Simulation summary

When the reaction of [MoO$_2$F$_2$(OH)(H$_2$O)]⁻ with HF in water to give [MoO$_2$F$_3$(H$_2$O)]⁻ and H$_2$O is calculated with r²SCAN-D4/SMD//B3LYP-D4 with 12 explicit outer waters (remark: not checked against measurements, and ωB97M-V/SMD's mean absolute error on binding constants is 1.8 log units), the log10 of the equilibrium constant at 25 °C is 4.9.
We ran ωB97M-V/SMD//B3LYP-D4 with no outer waters on the aqueous equilibrium [MoO3(H2SiO4)]²⁻ + H4SiO4 + H2O ⇌ [MoO3(H3SiO4)2(H2O)]²⁻ (ligand, in any protonation state: silicate) (remark: not checked against measurements, and ωB97M-V/SMD's mean absolute error on binding constants is 8.1 log units) and found that its log10 of the equilibrium constant at 25 °C is -2.4 and its standard Gibbs energy of reaction at 25 °C is 13.5 kJ/mol.
We ran ωB97M-V/SMD//B3LYP-D4 with no outer waters on the aqueous equilibrium [VOF3(OH)(H2O)]⁻ + HF ⇌ [VOF4(H2O)]⁻ + H2O (remark: not checked against measurements, and ωB97M-V/SMD's mean absolute error on binding constants is 8.1 log units) and found that its log10 of the equilibrium constant at 25 °C is 7.0 and its standard Gibbs energy of reaction at 25 °C is -40.1 kJ/mol.
We ran r²SCAN-D4/SMD//B3LYP-D4 with no outer waters on the aqueous equilibrium [MoO2F3(OH)]²⁻ + HF ⇌ [MoO2F4]²⁻ + H2O (remark: not checked against measurements, and ωB97M-V/SMD's mean absolute error on binding constants is 8.1 log units) and found that its log10 of the equilibrium constant at 25 °C is 8.4.
We ran r²SCAN-D4/SMD//B3LYP-D4 with 12 explicit outer waters on [TiO(H$_2$O)$_5$]^2+ + C$_3$H$_4$O$_4$ <=> [TiO(C$_3$H$_4$O$_4$)(H$_2$O)$_4$]^2+ + H$_2$O (aqueous) (ligand, in any protonation state: malonate) (remark: not checked against measurements, and ωB97M-V/SMD's mean absolute error on binding constants is 1.8 log units) and found that its log10 of the equilibrium constant at 25 °C is 0.2.
We ran ωB97M-V/SMD//B3LYP-D4 with 12 explicit outer waters plus a DLPNO-CCSD(T) correction found without them on the aqueous equilibrium [VO2(H2O)4]⁺ + Cl⁻ + H⁺ ⇌ [VOCl(OH)(H2O)3]⁺ + H2O (remark: not checked against measurements, and ωB97M-V/SMD's mean absolute error on binding constants is 1.8 log units) and found that its log10 of the equilibrium constant at 25 °C is -8.2.
We ran r²SCAN-D4/SMD//B3LYP-D4 with no outer waters on the reaction of [Si(C$_3$H$_2$O$_4$)(OH)$_3$]⁻ with C$_3$H$_4$O$_4$ in water to give [Si(C$_3$H$_2$O$_4$)$_2$(OH)(H$_2$O)]⁻ and H$_2$O (ligand, in any protonation state: malonate) (remark: not checked against measurements, and ωB97M-V/SMD's mean absolute error on binding constants is 8.1 log units) and found that its log10 of the equilibrium constant at 25 °C is 0.0.
When the exchange equilibrium [TiOF$_2$(OH)$_2$]^2- + HF <=> [TiOF$_3$(OH)]^2- + H$_2$O in aqueous medium is calculated with ωB97M-V/SMD//B3LYP-D4 with 12 explicit outer waters plus a DLPNO-CCSD(T) correction found without them (remark: not checked against measurements, and ωB97M-V/SMD's mean absolute error on binding constants is 1.8 log units), the log10 of the equilibrium constant at 25 °C is 6.6.
We ran PBE0-D3(BJ)/SMD//B3LYP-D4 with no outer waters on [NbO(OH)3(H2O)2](aq) + C6H6O2 ⇌ [NbO(C6H5O2)(OH)2(H2O)](aq) + 2 H2O (ligand, in any protonation state: catecholate) (remark: not checked against measurements, and ωB97M-V/SMD's mean absolute error on binding constants is 8.1 log units) and found that its log10 of the equilibrium constant at 25 °C is 3.3.
When the reaction [WO$_4$]²⁻ + C$_2$H$_2$O$_4$ ⇌ [WO$_2$(C$_2$O$_4$)(OH)$_2$]²⁻ in aqueous solution (ligand, in any protonation state: oxalate) is calculated with ωB97M-V/SMD//B3LYP-D4 with 12 explicit outer waters plus a DLPNO-CCSD(T) correction found without them (remark: not checked against measurements, and ωB97M-V/SMD's mean absolute error on binding constants is 1.8 log units), the log10 of the equilibrium constant at 25 °C is 11.0.
We ran ωB97M-V/C-PCM//B3LYP-D4 with no outer waters on aqueous complex formation ([Hf(OH)$_2$(H$_2$O)$_6$]^2+ + C$_3$H$_4$O$_4$ = [Hf(C$_3$H$_2$O$_4$)(H$_2$O)$_6$]^2+ + 2 H$_2$O) (ligand, in any protonation state: malonate) (remark: not checked against measurements, and ωB97M-V/SMD's mean absolute error on binding constants is 8.1 log units) and found that its log10 of the equilibrium constant at 25 °C is 2.3.
When the exchange equilibrium [SiO$_2$(OH)$_2$]^2- + C$_6$H$_5$NO$_2$ <=> [SiO$_2$(C$_6$H$_4$NO$_2$)(OH)]^2- + H$_2$O in aqueous medium (ligand, in any protonation state: picolinate) is calculated with ωB97M-V/SMD//B3LYP-D4 with 12 explicit outer waters (remark: not checked against measurements, and ωB97M-V/SMD's mean absolute error on binding constants is 1.8 log units), the log10 of the equilibrium constant at 25 °C is -8.9 and the standard Gibbs energy of reaction at 25 °C is 50.5 kJ/mol.
We ran LC-ωPBE-D3(BJ)/SMD//B3LYP-D4 with no outer waters on the aqueous equilibrium [MoO3(OH)]⁻ + C6H5NO2 ⇌ [MoO3(C6H4NO2)(H2O)]⁻ (ligand, in any protonation state: picolinate) (remark: not checked against measurements, and ωB97M-V/SMD's mean absolute error on binding constants is 8.1 log units) and found that its log10 of the equilibrium constant at 25 °C is 0.7.
When the aqueous speciation reaction [WO$_2$(OH)$_2$(H$_2$O)$_2$] + H$_2$O$_2$ = [WO(O$_2$)(OH)$_2$(H$_2$O)$_2$] + H$_2$O (ligand, in any protonation state: peroxide) is calculated with LC-ωPBE-D3(BJ)/SMD//B3LYP-D4 with no outer waters (remark: not checked against measurements, and ωB97M-V/SMD's mean absolute error on binding constants is 8.1 log units), the log10 of the equilibrium constant at 25 °C is 2.0.
We ran PBE0-D3(BJ)/SMD//B3LYP-D4 with 12 explicit outer waters on the aqueous speciation reaction [MoO$_2$(OH)$_2$(H$_2$O)] + C$_2$H$_4$O$_3$ = [MoO$_2$(C$_2$H$_3$O$_3$)(OH)(H$_2$O)] + H$_2$O (ligand, in any protonation state: glycolate) (remark: not checked against measurements, and ωB97M-V/SMD's mean absolute error on binding constants is 1.8 log units) and found that its log10 of the equilibrium constant at 25 °C is 5.9.
We ran r²SCAN-D4/SMD//B3LYP-D4 with 12 explicit outer waters on the aqueous equilibrium [WO2(OH)2(H2O)2] + H3PO4 ⇌ [WO2(H2PO4)(OH)(H2O)2] + H2O (ligand, in any protonation state: phosphate) (remark: not checked against measurements, and ωB97M-V/SMD's mean absolute error on binding constants is 1.8 log units) and found that its log10 of the equilibrium constant at 25 °C is -0.4.
We ran PBE0-D3(BJ)/SMD//B3LYP-D4 with 12 explicit outer waters on the aqueous equilibrium [GeF3(OH)2]⁻ + HF ⇌ [GeF4(OH)(H2O)]⁻ (remark: not checked against measurements, and ωB97M-V/SMD's mean absolute error on binding constants is 1.8 log units) and found that its log10 of the equilibrium constant at 25 °C is 3.2.
We ran ωB97M-V/SMD//B3LYP-D4 with no outer waters on the aqueous speciation reaction [MoOF$_3$(H$_2$O)$_2$] + HF = [MoOF$_3$(HF)(H$_2$O)] + H$_2$O (remark: not checked against measurements, and ωB97M-V/SMD's mean absolute error on binding constants is 8.1 log units) and found that its log10 of the equilibrium constant at 25 °C is -5.0 and its standard Gibbs energy of reaction at 25 °C is 28.3 kJ/mol.
We ran PBE0-D3(BJ)/SMD//B3LYP-D4 with 12 explicit outer waters on the reaction [TaO(OH)$_3$(H$_2$O)$_2$] + C$_4$H$_7$NO$_4$ ⇌ [Ta(C$_4$H$_5$NO$_4$)(OH)$_3$] + 3 H$_2$O in aqueous solution (ligand, in any protonation state: iminodiacetate) (remark: not checked against measurements, and ωB97M-V/SMD's mean absolute error on binding constants is 1.8 log units) and found that its log10 of the equilibrium constant at 25 °C is 7.4.
When [VO$_2$(OH)$_2$]⁻(aq) + Cl⁻(aq) + H⁺(aq) ⇌ [VO$_2$Cl(OH)]⁻(aq) + H$_2$O is calculated with PBE0-D3(BJ)/SMD//B3LYP-D4 with 12 explicit outer waters (remark: not checked against measurements, and ωB97M-V/SMD's mean absolute error on binding constants is 1.8 log units), the log10 of the equilibrium constant at 25 °C is -0.6.
We ran ωB97M-V/SMD//B3LYP-D4 with 12 explicit outer waters on the aqueous speciation reaction [MoO(OH)$_3$(H$_2$O)] + NH$_2$OH = [MoO(NH$_2$OH)(OH)$_3$] + H$_2$O (ligand, in any protonation state: hydroxylamine) (remark: not checked against measurements, and ωB97M-V/SMD's mean absolute error on binding constants is 1.8 log units) and found that its log10 of the equilibrium constant at 25 °C is 3.2 and its standard Gibbs energy of reaction at 25 °C is -18.4 kJ/mol.
We ran PBE0-D3(BJ)/SMD//B3LYP-D4 with no outer waters on the reaction of [SiO(OH)$_3$]⁻ with C$_2$H$_4$O$_3$ in water to give [Si(C$_2$H$_2$O$_3$)(OH)$_3$]⁻ and H$_2$O (ligand, in any protonation state: glycolate) (remark: not checked against measurements, and ωB97M-V/SMD's mean absolute error on binding constants is 8.1 log units) and found that its log10 of the equilibrium constant at 25 °C is 9.6.
When the aqueous equilibrium [WO3(OH)]⁻ + Cl⁻ + H2O + H⁺ ⇌ [WO2Cl(OH)2(H2O)]⁻ is calculated with PBE0-D3(BJ)/SMD//B3LYP-D4 with 12 explicit outer waters (remark: not checked against measurements, and ωB97M-V/SMD's mean absolute error on binding constants is 1.8 log units), the log10 of the equilibrium constant at 25 °C is -3.7.
We ran PBE0-D3(BJ)/SMD//B3LYP-D4 with 12 explicit outer waters on the exchange equilibrium [Ge(OH)$_6$]^2- + HF <=> [GeF(OH)$_5$]^2- + H$_2$O in aqueous medium (remark: not checked against measurements, and ωB97M-V/SMD's mean absolute error on binding constants is 1.8 log units) and found that its log10 of the equilibrium constant at 25 °C is 5.2.